Simulation summary

compound & symmetry & system & functional & result & experiment \\
\hline
(10-10)-oriented rhombohedral SnPbS$_2$ surface & R-3m & film thickness 5.9 Å & PET-MAD-S 1.6 (machine-learned potential) & E$_{surf}$ 0.30 J/m^2 & - \\
monoclinic SnGaAlCd$_3$O$_8$ & Cm & - & MACE-MPA-0 (machine-learned potential) & Voigt–Reuss–Hill shear modulus 37.85 GPa; aggregate Young's modulus Y (VRH) 103.9 GPa; frequency of the highest optical mode at Γ in the computed cell 616.3 cm-1; ΔE$_{mix}$ vs. Cm Cd$_3$Ga$_2$SnO$_8$ and Cm Cd$_3$Al$_2$SnO$_8$ 2.759 meV/atom; VRH Poisson's ratio 0.372; longitudinal acoustic velocity (polycrystalline average) 5.477 km s⁻¹ & - \\
hexagonal molybdenum mononitride & P6$_3$/mmc & phosphorus on the nitrogen site, on 1 of 16 sublattice sites & DFT (PBEsol) & ΔE$_{sub}$ 2.03 eV & - \\
ZrTaN2 & P-6m2 & (11-20) surface, 4.6 Å film & DFT (PBE) & E$_{surf}$ 2.29 J/m^2 & - \\
GeS2 & - & sheet & DFT (PBE) & valence band maximum below the vacuum level 5.68 eV & - \\
SiC2 & P-3m1 & (11-20) surface, 4.4 Å film & DFT (r2SCAN) & valence band maximum below the vacuum level 4.88 eV & - \\
BSbO4 & I41/amd & (110) surface, 8.9 Å film & HSE06@PBE & calculated band-gap energy 3.37 eV & - \\
trigonal B$_3$N$_2$P & P3m1 & - & DFT (PBEsol) & min. optical phonon freq. at Γ (imag. as negative) 246.3 cm-1 & - \\
TiCdCl$_6$ & - & niobium on the titanium site in a sheet, on 1 of 4 sublattice sites & hybrid DFT (HSE06) & electron affinity (EA) 5.37 eV & - \\
monoclinic Mo$_3$Ta$_2$HfC$_6$ & Pm & - & PET-OMat-S (machine-learned potential) & cell volume per atom 11.0 Å3/atom & - \\
(11-20)-oriented rhombohedral Ca$_2$P surface & R-3m & film thickness 10.4 Å & DFT (PBEsol) & WF 2.97 eV & - \\
trigonal SnZrHfS$_6$ & P3m1 & neutral native tin interstitial, 36-atom host supercell, chemical potentials taken from the elemental phases & PET-MAD-S 1.6+D3(BJ) (machine-learned potential) & ΔE$_f$ 0.55 eV & - \\
MgSnN2 & R3m & (11-20) surface, 10.1 Å film & hybrid DFT (HSE06) & electron affinity (EA) 4.32 eV & - \\
(100)-oriented tetragonal Au$_2$LaSi$_2$ surface & I4/mmm & film thickness 4.4 Å & PW91 & calculated band-gap energy 0.00 eV & - \\
orthorhombic manganese arsenide & Pnma & - & DFT (PBEsol) & heat of formation -0.31 eV atom⁻¹ & MnAs (kaneite, P63/mmc): formation enthalpy -57.3 kJ/mol (single crystal, 298.15 K) \\
YInGa2Al2N6 & P1 & - & MACE-MPA-0+D3(BJ) (machine-learned potential) & Voigt–Reuss–Hill shear modulus 72.22 GPa; aggregate Young's modulus Y (VRH) 187.9 GPa; frequency of the highest optical mode at Γ in the computed cell 720.0 cm-1; VRH Poisson's ratio 0.301; longitudinal acoustic velocity (polycrystalline average) 6.903 km s⁻¹; transverse wave speed c$_T$ in a polycrystalline solid 3.686 km s⁻¹ & - \\